Simulation summary

formula & space group & functional & formation enthalpy [eV per atom] \\
\hline
Sr₂CoTiO₆ & P4/mmm, tetragonal & r2SCAN+U & -2.7 \\
CaScIn₂ & Fm3̄m, cubic & r2SCAN meta-GGA & -0.5 \\
Mg5Au3In & P63/mcm & r2SCAN meta-GGA & -0.5 \\
Sc₂ZrCu₃ & Cmmm, orthorhombic & r2SCAN meta-GGA & -0.2 \\
Hf4RuRh3 & P4/mmm & r2SCAN meta-GGA & -0.9 \\
Ag₇S₅ & C2/m, monoclinic & r2SCAN meta-GGA & 0.0 \\
La₄GeN₂ & Cmcm, orthorhombic & r2SCAN meta-GGA & -1.1 \\
CsK₃Zn₄Cl₁₂ & R32, rhombohedral & r2SCAN+rVV10 & -1.7 \\